DFT results

compound, symmetry, case, functional, remark, result
the reaction SiH3Cl* → SiH2Cl* + H* on Si-terminated tetragonal WSi2(112), -, -, RPBE//rev-vdW-DF2, "the saddle is mainly another motion than the bond's breaking; the reactant is unbound in this method, so this means little", "intrinsic activation energy of the surface step, from the adsorbed reactant 0.31 eV"
Si3Ge (space group P-4m2) in which Te replaces 6.25% of the Ge atoms (7.5×10²⁰ cm⁻³), -, "ordered alloy, periodic array of neutral dopants, at the undoped r2SCAN lattice, no spin-orbit coupling", TASK on r2SCAN geometries, the same calculation in HSE06 missed its lab check, "free-carrier optical mass for light polarised along c (rigid-band host, equal electron concentration) 0.487 m_0; optical effective mass for E ⊥ c (pure host, rigid bands, equal electron count) 0.438 m_0"
indium gallium zinc oxide, #10, "pair made of a N-on-O substitution and a Zn vacancy, Ga and Zn ordered in rows, charge -2, spin 1/2, on the O site with 2 Ga and 2 Zn at a mean 2.03 Å, about Cs symmetry, nucleus: In with 6 O at 2.14 to 2.23 Å, 3.1 Å from the atom with the most spin", r2SCAN on HSE06 geometries, -, indium-115 quadrupole coupling constant eQV_zz/h 147 MHz; spin density integrated over the atom's Voronoi cell -0.001 electrons
"W (110), bare", -, "tetrakis(dimethylamido)molybdenum adsorbed on a full inhibitor layer of aniline (bound by aniline → C6H6N* + ½ H2; 2.0 per nm²), 1.48 nm² cell", transition-state theory on optB88-vdW//r2SCAN+rVV10, not checked against measurements; with estimated vibrations, "kB T² d ln k_des/dT for molecular desorption at 250 °C 0.96 eV; 150 °C rate constant for desorption as the intact molecule, as log10(k/s⁻¹) 7.2; 250 °C rate constant for desorption as the intact molecule, as log10(k/s⁻¹) 9.4; 350 °C rate constant for desorption as the intact molecule, as log10(k/s⁻¹) 10.9"
"clean strained-Si (001) surface (2×1, +1.5% in-plane strain)", -, "reaction SiH4(g) → SiH3* + H* (dissociative adsorption) at the two atoms of one dimer (bare Si and bare Si), 2.44 nm² cell", HSE06-D3(BJ)//r2SCAN+rVV10, not checked against measurements, "adsorption energy before reaction (negative if bound) -0.48 eV; reaction energy with the separated reactants as the zero of energy, to the product -2.30 eV"
monoclinic Hf0.5Zr0.5O2 (P21/c), -, "clamped to the polar phase's (001) plane at -2% biaxial strain, in its own lowest orientation, one quasi-random Hf16Zr16O64 cell", r2SCAN+rVV10, -, Hf effective coordination number 6.7; average bond distance of Hf to its bonded neighbors 2.110 Å; Zr effective coordination number 6.7; average bond distance of Zr to its bonded neighbors 2.121 Å; O effective coordination number 3.4; average bond distance of O to its bonded neighbors 2.115 Å
gas-phase reaction Sn(iPr)(NMe2)3 → Sn(iPr)(NMe2)2 + NMe2, -, -, a collision-limit estimate on CCSD(T)//PBE0-D3(BJ), not checked against measurements, common logarithm of an upper bound on the high-pressure-limit rate constant in s⁻¹ at 200 °C -7.6; common logarithm of an upper bound on the high-pressure-limit rate constant in s⁻¹ at 300 °C -2.7; common logarithm of an upper bound on the high-pressure-limit rate constant in s⁻¹ at 400 °C 0.8
"amorphous mixed oxide of indium, gallium and zinc in the atomic proportions 3:2:1", -, "Zn atom (bonded to 5 O; 3.48 Å from the defect) at an O vacancy (charge 0; the missing O was bonded to 3 In and 1 Ga; nearest metals In at 1.4 Å, Ga at 2.1 Å, In at 2.3 Å, In at 2.6 Å and Zn at 3.3 Å)", HSE06 on r2SCAN geometries, such values missed their lab check; a learned potential made the glass; it may ionize in a larger cell, C_Q(⁶⁷Zn) 17.9 MHz
"NH2/NH-terminated amorphous Si3N4 (4.3 NH2/nm², 4.3 NH/nm²)", -, "reaction [C2H3O2]* + Mo(MeCp)(CO)2(NO) → [C2H3O2]Mo(MeCp)(CO)(NO)* + CO (Mo(MeCp)(CO)2(NO) = dicarbonyl(methylcyclopentadienyl)(nitrosyl)molybdenum) at a full inhibitor layer of acetic acid (bound by AcOH + NH2* → C2H3O2* + NH3; 4.3 per nm²), less one molecule per cell,, 1.16 nm² cell, gas at 10 Pa", transition-state theory on r2SCAN+rVV10, not checked against measurements; its edge-sharing tetrahedra may be unusually reactive; one patch of a glass that a learned potential made; the slab has a lower form; with estimated vibrations, "log10(r_net / s⁻¹) per site at 150 °C, competing reactions neglected -11.3; log10(r_net / s⁻¹) per site at 250 °C, competing reactions neglected -9.3; log10(r_net / s⁻¹) per site at 350 °C, competing reactions neglected -8.0"
copper, #225, "Ag_Cu + H_i defect complex, 108-site supercell, 4.00 Å apart, sharing 1 host neighbour, H beside 6 Cu", r2SCAN meta-GGA, not checked against measurements, Eb (positive if bound) -0.002 eV
metathesis reaction WF6 + Al(C2H5)3 → W(C2H5)F5 + Al(C2H5)2F in the gas phase, -, -, ωB97X-D3(BJ), -, "reaction entropy ΔSr (298 K, 1 bar) 29.6 J/(mol K); vibrational zero-point term in ΔrH 2.4 kJ/mol"
dissociation of adsorbed CH3F into CH3* and F* on Si-terminated t-MoSi2(112) (tetragonal), -, -, harmonic transition-state theory on RPBE//rev-vdW-DF2, a structure isn't fully relaxed, "log10(k1/s⁻¹), forward step, T = 200 °C 6.4; log10(k1/s⁻¹), forward step, T = 300 °C 7.4; log10(k1/s⁻¹), forward step, T = 400 °C 8.1; log10 of the reverse rate constant in s⁻¹ at 300 °C, per site at unit coverages -17.0; reactive sticking coefficient at 300 °C (log10) -7.6"
gas-phase reaction WHCl3 → WCl2 + HCl, -, -, PBE0-D3(BJ), not checked against measurements; the products need a change of spin, "Δ‡H at 298 K (one step) 306.7 kJ/mol; single-step entropy of activation, ΔS‡, at 298 K and 1 bar 23 J/(mol K)"
reaction ZrCl4* + H* → ZrCl3* + HCl* on Si-terminated ZrSi2(021) (axes c < a < b), -, -, r2SCAN+rVV10//rev-vdW-DF2, the same calculation in rev-vdW-DF2 missed its lab check; the saddle is mainly another motion than the bond's breaking, energy barrier measured from the isolated adsorbed reactants 1.54 eV
the reaction Rh(MeCp)(chd)* + O* → Rh(cyclo[CH2CHCHCHCHCH])(MeCp)* + OH* on Rh(211), -, "chd: 1,3-cyclohexadiene", rev-vdW-DF2, this method puts whole depositions too far uphill; a bond is so stretched that an adsorbate may be little more than its pieces, "reaction energy E_rxn, non-interacting separate adsorbates -2.21 eV"
gas-phase DEA reaction TaF4Cl + e⁻ → TaF3Cl + F⁻, -, -, B2GP-PLYP-D3(BJ)//ωB97X-D3(BJ), not checked against measurements, thermochemical threshold at 0 K 2.56 eV
tetragonal (P42/nmc) ZrO2 doped with 6.25 at.% Ge (cation basis), -, "stress-free, one quasi-random Zr30Ge2O64 cell", r2SCAN meta-GGA, not checked against measurements, shortest edge length of the pseudo-cubic unit cell 5.081 Å; intermediate pseudocubic lattice parameter 5.083 Å; longest pseudocubic lattice parameter 5.231 Å
4H-carborundum, #186, "Nb-on-Si substitution, on the quasi-cubic site of Si, net spin 0 μB at charge +1 and 1 μB at charge 0", HISS, "from an extrapolated curve; such barriers missed their lab check, and real ones can be far lower", classical electron capture barrier at charge +1 from the configuration coordinate diagram 0.75 eV
Pt5P2, #15, -, rev-vdW-DF2, not checked against measurements, enthalpy of formation at 298 K from solid Pt and black phosphorus (harmonic approximation) -0.376 eV per atom
aniline adsorbed on amorphous SiO2 with 4.1 F per nm², -, "coverage 0.69 per nm², intact", ωB97M-V//r2SCAN+rVV10, "not checked against measurements; one small patch, and a learned potential made the glass; the surface is metastable, as it has a lower form", ΔE_ads (negative means binding) -0.77 eV
"freestanding (001)-oriented ZrO2 thin film 4 cation layers thick, cut from the ferroelectric orthorhombic Pca2_1 phase", -, "polar axis c, with 2 H2O taken up on each face and 1 × (H⁺ taken off on the positive face and H⁺ added on the negative face) per 27 Å² cell", r2SCAN+rVV10, not checked against measurements, mean cation q_Bader (cation layer 1 from the +P face) 2.69 e; mean cation q_Bader (cation layer 2 from the +P face) 2.68 e; mean cation q_Bader (cation layer 3 from the +P face) 2.68 e; mean cation q_Bader (cation layer 4 from the +P face) 2.69 e
gaseous GeS2⁺, -, "doublet, cation of: germanium disulfide", ωB97X-D3(BJ), -, ZPVE 0.071 eV
"Pt (111), bare", -, "tetrakis(dimethylamido)hafnium adsorbed on a full inhibitor layer of trimethoxy(propyl)silane (bound by Si(nPr)(OMe)3 → SiC6H15O3* + ½ H2; 1.8 per nm²), less one molecule per cell,, 1.67 nm² cell, gas at 10 Pa", transition-state theory on r2SCAN+rVV10, not checked against measurements; with estimated vibrations, "log10(equilibrium coverage) of the molecularly adsorbed species at 250 °C, as a fraction of sites and with reactions neglected 0.0"
amorphous Ta2O5 with 4.7 OH/nm², -, "reaction O-H* + MoO2Br2 → O-MoOBr2(OH)*, 1.27 nm² cell", ωB97M-V//r2SCAN+rVV10, r2SCAN+rVV10 missed its lab check on barriers; a higher saddle may lie on the way; includes a surface proton's move; one patch of a glass that a learned potential made; other bonds change too; the slab has a lower form, activation energy Ea referenced to the adsorbed state 0.35 eV
O-for-S substitution in suspended single-layer SnS with puckered (phosphorene-like) structure, -, -, r2SCAN+rVV10 + spin-orbit coupling, an unsure charge correction; such values missed their lab check, (2+/0) CTL above the VBM -0.29 eV; (2+/0) CTL below the CBM 2.07 eV; CTL (+2/0) w.r.t. vacuum -5.25 eV
clean GaN(0001)-2×2 with Ga adatoms, -, "band of the symmetric stretch of H bonded to two Ga (mixed with the antisymmetric stretch of H bonded to two Ga; one mode per cell) at the reacting site after the step H2O(g) → OH* + H* (at an adatom and the nearest rest atom (bare Ga and bare Ga)), 1.0 nm² cell", r2SCAN+rVV10, not checked against measurements; the product may have lower forms, IR intensity per cell with the field normal to the surface 0.9 km/mol
monoclinic HfO2, P21/c, "Ru on Hf's site, charge +2, spin 1, about C1 symmetry, nucleus: Hf with 7 O at 2.03 to 2.23 Å, 3.43 Å from the atom with the most spin", r2SCAN on HSE06 geometries, -, spin density integrated over the atom's Voronoi cell 0.002 electrons
Al(C2H5)3Br(ads) → Al(C2H5)2Br(ads) + C2H5(ads) on Al3Ti(110) with Al termination, -, -, harmonic transition-state theory on optB88-vdW//rev-vdW-DF2, "the same calculation in rev-vdW-DF2 missed its lab check on barriers; only an estimate, as no saddle converged; a reactant or product has no intact minimum", "log10(k1/s⁻¹), forward step, T = 200 °C 9.4; log10(k1/s⁻¹), forward step, T = 300 °C 10.0; log10(k1/s⁻¹), forward step, T = 400 °C 10.5"
scandium-doped wurtzite AlN (27.1% of cation sites), -, "(0001) film at +1% biaxial strain, one quasi-random Al35Sc13N48 cell", r2SCAN+rVV10, -, "density (ρ) 3.341 g cm⁻³; ω_eff,⊥ of the polar phonons (⊥ c) 613 cm^-1; effective frequency of polar phonons polarized along c 496 cm^-1"
bare NiAl(110), -, "Si atom (in H7NSi3; bonded to 2 H and N, and to Ni of the surface) of reacted trisilylamine (split into H7NSi3 (on Al and Ni) and 2 × H (on Ni)), coverage 1.08 per nm²", RPBE ΔSCF on r2SCAN+rVV10 geometries, "its lab check passed, but had no case like this; other products may be lower", Si 2p3/2 XPS peak position on a Fermi-referenced binding-energy scale calibrated with one measured line 100.28 eV
CH3NH2 adsorbed on the Mo(111) surface, -, -, rev-vdW-DF2, -, "d_min(N–Mo), adsorbate N to surface Mo 2.28 Å; adsorbate C–H bond length 1.10 Å; adsorbate C–N bond length 1.48 Å; adsorbate N–H bond length 1.03 Å"
Ga-substituted polar orthorhombic Hf0.5Zr0.5O2 with Ga on 12.5% of cation sites and 3.12% of the O sites vacant to compensate it, -, "stress-free, one quasi-random Hf14Zr14Ga4O62 cell", HSE06 on r2SCAN+rVV10 geometries, not checked against measurements, theoretical Eg (counting any defect levels) 5.4 eV